[DFT-PBEsol] tetragonal Sr2ZrTiO6 (P4/mmm, no. 123), external pressure of 2 GPa: relative volume change = -1.131 %
[DFT-PBEsol] tetragonal PbAl2HfO6 (I-42m, no. 121), external pressure of 20 GPa: relative volume change = -8.046 %
[DFT-PBEsol] tetragonal LaYTi2O6 (P4/mmm, no. 123), external pressure of 6 GPa: relative volume change = -2.751 %
[DFT (LDA)] tetragonal MgLu2O4 (I4/mmm, no. 139), external pressure of 4.5 GPa: relative volume change = -2.285 %
[rev-vdW-DF2] trigonal MoSn2S2Se4 (P-3m1, no. 164), external pressure of 4.5 GPa: relative volume change = -8.934 %
[DFT-PBEsol] tetragonal Ba3ZrTi2O9 (P4mm, no. 99), external pressure of 10 GPa: relative volume change = -5.201 %
[PBE+D3(BJ)] ZrWAg2S4 (P3m1), at 1 GPa: relative volume change = -1.166 %
[DFT-PBEsol] trigonal RuIrCo (P3m1, no. 156), external pressure of 3 GPa: relative volume change = -0.948 %
[DFT (r2SCAN)] tetragonal TaSbO5 (I4mm, no. 107), external pressure of 4 GPa: relative volume change = -2.949 %
[rev-vdW-DF2] tetragonal ZnPbS2 (P4mm, no. 99), external pressure of 1 GPa: relative volume change = -2.683 %
[PBE+D3(BJ)] rhombohedral ordered AlSe0.5S0.5 (R3m, no. 160), external pressure of 3 GPa: relative volume change = -7.180 %
[DFT-PBEsol] rhombohedral SrHfP2 (R-3m, no. 166), external pressure of 1 GPa: relative volume change = -1.167 %